Simulation summary

An ordered monolayer of the silanetriol C11H27NO3Si (O-H* + R-Si(OH)3 → O-Si(OH)2R* + H2O, R = 11-aminoundecyl) on α-cristobalite SiO2(101) (4.9 single silanols/nm²) was studied in r2SCAN+rVV10 on rev-vdW-DF2 geometries (remark: not checked against measurements; the silanes aren't cross-linked; a small difference, which magnifies errors), where its ΔE per added molecule (2.45 → 4.90 molecules/nm², ΔE < 0 favorable) equals -1.6 eV.
An ordered monolayer of the thiol C10H5F17S (R-SH → RS* + ½ H2, R = 1H,1H,2H,2H-perfluorodecyl) on bare Cu(100) was studied in r2SCAN+rVV10 on rev-vdW-DF2 geometries (remark: not checked against measurements; without the metal adatoms that real thiolates bind; a small difference, which magnifies errors), where its ΔE per added molecule (2.25 → 2.63 molecules/nm², ΔE < 0 favorable) equals -3.2 eV and its ΔE per added molecule (2.63 → 3.16 molecules/nm², ΔE < 0 favorable) equals -2.3 eV.